Computed values

PtSe2/Mo0.5W0.5S2 bilayer / r2SCAN+rVV10 / interlayer binding energy 15.9 meV/Å^2 / interlayer distance 3.41 Å / interface dipole energy -0.0361 eV
hexagonal NdGa2(10-11)/tetragonal ZnCN2(100) / r2SCAN+rVV10 with HSE06 band edges (remark: this method failed a lab check: a barrier's change between two metals on one substrate; 4f levels left out) / ΦBn 1.36 eV / ΦBp 3.56 eV
Im-3m Ta(110) on P41212 SiO2(100) / r2SCAN+rVV10 with HSE06 band edges (remark: this method failed a lab check: a barrier's change between two metals on one substrate) / ΦBn 2.75 eV / ΦBp 4.81 eV
orthorhombic inverse perovskite Sr3SiO(010) deposited on monoclinic TaON(100) / r2SCAN+rVV10 / work of separation 1.91 J/m² / shortest interatomic distance across the interface 1.97 Å / interface dipole potential -2.74 eV